Simulation summary

bare W(110), reaction Mo(NtBu)2(NMe2)2 → Mo(NtBu)2(NMe2)* + NMe2* (Mo(NtBu)2(NMe2)2 = bis(tert-butylimido)bis(dimethylamido)molybdenum) at a full inhibitor layer of trimethoxy(propyl)silane (bound by Si(nPr)(OMe)3 → SiC5H13O2* + CH2O* + ½ H2; 2.0 per nm²), 1.48 nm² cell by r²SCAN+rVV10 (remark: the inhibitors move aside, over an unknown barrier) -> net Bader charge of the reacting W atom at the TS 0.10 e, net Bader charge of the reacting Mo atom at the TS 1.96 e, net Bader charge of the reacting N atom at the TS -1.08 e